Calculated properties

formula & symmetry & method & DOS at the Fermi level [per eV per atom] \\
\hline
orthorhombic Au$_2$Pt$_2$Sc$_5$ & No. 64 & r2SCAN meta-GGA & 0.79 \\